First-principles data

Q: What does r2SCAN+rVV10 with the gap of HSE06, with independent particles give for AcVO4 (P21/c)?
A: The film's extinction coefficient k at 193 nm is 0.79 and the film's refractive index n at 193 nm is 2.19.